{"formula": "Zn substituting for Al at the Σ5 (310)[001] symmetric tilt grain boundary in CsCl-type NiAl", "case": "1.29 solute atoms per nm²", "xc": "r²SCAN", "remark": "not checked against measurements", "minimum E_seg with respect to an equivalent bulk NiAl site (negative if bound) [eV]": -0.33}
{"formula": "Si", "case": "substitutional C neighboring an interstitial N atom, charge -1, Cs symmetry, local vibrational mode: the 3rd highest of 5", "xc": "RPBE at r²SCAN's lattice", "harmonic mode frequency ω (64-site supercell, Brillouin zone sampled at one point) [cm⁻¹]": 638}
{"formula": "the gas-phase dissociative ionization e⁻ + InCl2(OH) → InCl(OH) + Cl⁺ + 2 e⁻", "xc": "CCSD(T)//ωB97X-D3(BJ)", "remark": "not checked against measurements", "thermodynamic energy threshold E_thr at 0 K [eV]": 16.63}
{"formula": "CH₂CHCHCH on the N/Ti-terminated (100) surface of TiN", "xc": "rev-vdW-DF2", "remark": "this method missed its lab check", "E_form using CH₄ gas and H₂ gas as references [eV]": 4.89}